According to PBEsol, NiAgCuAl (No. 47) (+2% isotropic strain within the (001) plane) has a near-Fermi-level density of states (DOS, window half-width ≈ 0.2 eV) of 0.430 states/eV per atom, an avg. Fermi velocity v_F of 5.830 10⁵ m/s and a mean biaxial stress (tension positive) of 3.599 GPa.
At the revTPSS level, Sc2AsSb (No. 166) shows a near-Fermi-level density of states (DOS, window half-width ≈ 0.2 eV) of 0.184 states/eV per atom and an avg. Fermi velocity v_F of 6.648 10⁵ m/s.
At the SOGGA11 level, Ru3ZnSn2 (P4/mmm) (at 9 GPa) shows a near-Fermi-level density of states (DOS, window half-width ≈ 0.2 eV) of 0.721 states/eV per atom.
According to WC, IrNi5 (No. 189) (external pressure of 16 GPa) has a near-Fermi-level density of states (DOS, window half-width ≈ 0.2 eV) of 1.623 states/eV per atom, a DOS spin polarization near E_F of -42.03 % and a largest local spin magnetic moment μ_spin of 0.671 Bohr magnetons.
According to HSEsol, WNb5Al2 (P-4m2) (on the lattice of WMo5Al2) has a near-Fermi-level density of states (DOS, window half-width ≈ 0.2 eV) of 0.883 states/eV per atom.
At the PBEsol level, Nb2Ga (No. 139) shows a near-Fermi-level density of states (DOS, window half-width ≈ 0.2 eV) of 0.971 states/eV per atom, an avg. Fermi velocity v_F of 2.854 10⁵ m/s, a Hill shear modulus of 70.00 GPa, a Young's modulus (Voigt–Reuss–Hill average) of 185.0 GPa, an elastic constant C11 of 249.7 GPa and an elastic constant C12 of 149.1 GPa.
At the r²SCAN level, Zr2TeSe (P-6m2) shows a near-Fermi-level density of states (DOS, window half-width ≈ 0.2 eV) of 0.357 states/eV per atom and an avg. Fermi velocity v_F of 3.578 10⁵ m/s.
According to HSEsol, Sc2PdSb3 (P-4m2) (remark: doubtful) has a near-Fermi-level density of states (DOS, window half-width ≈ 0.2 eV) of 0.428 states/eV per atom.
At the LAK level, CsCl-type lanthanum monoantimonide shows a near-Fermi-level density of states (DOS, window half-width ≈ 0.2 eV) of 0.560 states/eV per atom and an avg. Fermi velocity v_F of 3.600 10⁵ m/s.
According to HSE06, Pd4Ag2ZnCd (No. 123) has a near-Fermi-level density of states (DOS, window half-width ≈ 0.2 eV) of 0.218 states/eV per atom.
According to PBEsol, Tl4IrS4 (No. 12) has a near-Fermi-level density of states (DOS, window half-width ≈ 0.2 eV) of 0.463 states/eV per atom, a Hill shear modulus of 9.91 GPa, a Young's modulus (Voigt–Reuss–Hill average) of 27.89 GPa, a Poisson's ratio ν_H in the Hill approximation of 0.408, a speed of sound (longitudinal, polycrystalline) of 2.599 km s⁻¹ and a polycrystalline shear wave velocity of 1.024 km s⁻¹.
According to PBEsol, TiTa2Nb4 (No. 12) (fixed TiTa2W4 cell) has a near-Fermi-level density of states (DOS, window half-width ≈ 0.2 eV) of 1.446 states/eV per atom.
According to HSE06+D3(BJ), HfZrSe2Te2 (No. 12) has a near-Fermi-level density of states (DOS, window half-width ≈ 0.2 eV) of 0.088 states/eV per atom.
At the rVV10 level, 1T-TaS2 (P-3m1) (+2% uniaxial strain along [11-20]) shows a near-Fermi-level density of states (DOS, window half-width ≈ 0.2 eV) of 0.546 states/eV per atom and an avg. Fermi velocity v_F of 4.983 10⁵ m/s.
According to LDA, ScRhSnAl4 (No. 123) (fixed ScRhGaAl4 cell) has a near-Fermi-level density of states (DOS, window half-width ≈ 0.2 eV) of 0.308 states/eV per atom.
At the OFR2 level, Fe4IrPdGe2 (No. 115) shows a near-Fermi-level density of states (DOS, window half-width ≈ 0.2 eV) of 0.461 states/eV per atom, a DOS spin polarization near E_F of -20.87 % and a largest local spin magnetic moment μ_spin of 2.727 Bohr magnetons.